PtCuAsS2 (Cmc21), +2.4% uniaxial strain along [010], other dimensions held / optB88-vdW (remark: doubtful) / mean density of states in a window of roughly ±0.2 eV centred on EF: 0.107 states/eV per atom